amorphous SiOCN with 11% H (modelled as Si40O40N18C10H14), reaction Si-C + HBr → Si-Br + H-C of one molecule with one Si-C bond, at one 2.03 Å bond picked for a low transition state, with the attacked Si bonded to 1 O, 1 N and 2 C, and the leaving C to 4 Si at angles of 99°, 115° and 116° to the bond, in the product by r2SCAN+rVV10 (remark: the glass is a bond-switching model) → atoms-in-molecules (AIM) charge on the Si undergoing attack 2.87 e, net Bader charge on the departing C -2.17 e, Bader charge q of the Br from the incoming molecule -0.64 e, q_Bader(transferred H) 0.07 e